Simulation summary

MACE-MPA-0 (machine-learned potential) run on AlBiO3 in C2/m, monoclinic finished: ΔE_f = -2.20 eV per atom
r²SCAN-L run on Ti4WPd3 in P4/mmm finished: ΔE_f = -0.35 eV per atom
PET-OMAD-S (machine-learned potential) run on C5Si3 in Amm2, orthorhombic finished: ΔE_f = 0.72 eV per atom
PBEsol run on NdTeSe2O in P4/nmm, tetragonal finished: ΔE_f = -1.53 eV per atom
OFR2 run on Mg2Sc2Ni in I4/mmm, tetragonal finished: ΔE_f = -0.24 eV per atom
PBEsol run on ordered Li0.25Na0.75I in I-42m, tetragonal finished: ΔE_f = -1.34 eV per atom
LAK run on AuIn2SbTe2 in I-4m2, tetragonal finished: ΔE_f = -0.35 eV per atom
r²SCAN run on Hf2TiO6 in C2/m, monoclinic finished: ΔE_f = -3.54 eV per atom